First-principles data

- α-cristobalite SiO2(101) with 4.9 single silanols per nm², band of the antisymmetric C-H stretch of CH3 bonded to N (the lower in wavenumber of 2 such; one mode per cell) at the reacting site after the step O-HfCl3* + MeNH2 → O-HfCl2(NHMe)* + HCl (earlier: HfCl4 binds at O-H and loses Cl as HCl), 1.6 nm² cell: PBEsol (remark: not checked against measurements; another conformer than in r2SCAN+rVV10; the product may have lower forms; rough, from few k-points) integrated IR absorption intensity per cell, summed over both in-plane polarisations 18 km/mol
- (110)-oriented silicon with hydrogen surface termination outside the reaction site, band of the bend of SiH bonded to three Si (4 modes per cell) beside the reacting site before the step SiH3Cl(g) → SiH3* + Cl* (at two bonded surface atoms (bare Si and bare Si)), 1.3 nm² surface cell: PBEsol (remark: not checked against measurements) IR intensity per cell from the dynamic dipole normal to the surface 1.6 km/mol